Simulation summary

* SrHgO₂ (space group R3̄m, No. 166): HSE06 calculated lowest direct band-gap energy E_dir 4.255 eV
* MnHgC4N4S4 (space group P1): r2SCAN a-axis lattice constant 4.427 angstrom, unit cell dimension b 8.322 angstrom, cell length c 8.322 angstrom
* Fe₂Ir₂O₇ (space group Fd3̄m, No. 227): r2SCAN (remark: not the ground state) mean atomic volume 10.4 Å3/atom
* SrPt₃ (space group C2/m, No. 12), Au_Pt defect (site 2 of 3), on 1 of 27 sublattice sites: r²SCAN+D3(BJ)-ATM near-Fermi-level density of states (DOS, window half-width ≈ 0.4 eV) 0.537 states/eV per atom
* Ba2MgF6 (space group P-3m1): r²SCAN+SOC hole effective mass (harmonic mean over directions) 1.764 m0
* RhPtCu2 (space group R3m), (11-20) surface, 4.0 Å film: HSE06 WF 4.58 eV
* Ga2AlNP2 (space group Cm), Zn substituting for Ga (site 1 of 4), 1 in 12: rev-vdW-DF2 calculated energy separation between the highest filled and lowest empty states 0.000 eV
* RbCuO2 (space group C2/c): r²SCAN+D3(BJ)-ATM calculated maximum bandgap in the neighbourhood of the Fermi energy 1.329 eV, calculated energy separation between the highest filled and lowest empty states 1.329 eV
* Ca₂MgAu₃Al₄ (space group C222, No. 21), Ga_Al defect (site 1 of 3), on 1 of 12 sublattice sites: PET-OMAD-S (machine-learned potential) substitution energy 0.23 eV
* Mg3CdPdPtCu6 (space group R3m): r2SCAN near-Fermi-level density of states (DOS, window half-width ≈ 0.4 eV) 0.299 states/eV per atom, energy of mixing ΔE_mix (reference states: Mg₄PdPtCu₆ and Cd₄PdPtCu₆, both in space group R3̄m) 0.610 meV per atom
* IrCo (space group R3̄m, No. 166), (101̄1) face, 9.1 Å thick: LDA (remark: doubtful: the cells may differ in a second way, such as a distortion that only some of them made, so their differences needn't come from the stated change) WF 5.20 eV
* Mg₂Ga₂Al₃ (space group C2/m, No. 12), (0 1 0) face, 10.1 Å thick: HSE06 calculated E_gap 0.00 eV
* Pt₄S₄Se₃Te (space group P3m1, No. 156): r2SCAN near-Fermi-level density of states (DOS, window half-width ≈ 0.4 eV) 0.147 states/eV per atom
* double perovskite La₂CoPtO₆, Hᵢ× defect, calculated in a cell of 40 atoms: HSE06 calculated maximum bandgap in the neighbourhood of the Fermi energy 0.931 eV, calculated energy separation between the highest filled and lowest empty states 0.931 eV, total spin moment ms of the cell 11 Bohr magnetons, largest single-site spin moment (m_max) 2.643 Bohr magnetons
* LaY₂InO (space group P4/mmm, No. 123): HSE06 near-Fermi-level density of states (DOS, window half-width ≈ 0.4 eV) 0.569 states/eV per atom
* Pt8PdAl2 (space group C2/m): optB88-vdW (remark: doubtful: it includes the strain energy of another functional's geometry) enthalpy of formation -0.47 eV/atom